DFT results

According to r2SCAN+rVV10, bis(ethylcyclopentadienyl)ruthenium adsorbed on a full inhibitor layer of butyl(dimethylamino)dimethylsilane (bound by SiMe2(nBu)(NMe2) + H* → SiC6H15* + C2H7N; 2.1 per nm²) on amorphous SiO2 with 4.1 OH per nm² (1.45 nm² cell) (remark: not checked against measurements; one patch of a glass that a learned potential made; the slab has a lower form) has a molecular adsorption energy (negative if bound) of -0.73 eV.